{"compound": "Bi2Sb2Se2STe3", "system": "atomically thin sheet", "method": "r2SCAN meta-GGA", "enthalpy of mixing from the two-dimensional end members Bi2Sb2Se3Te3 and Bi2Sb2S3Te3 of the same structure type [meV/atom]": -1.154}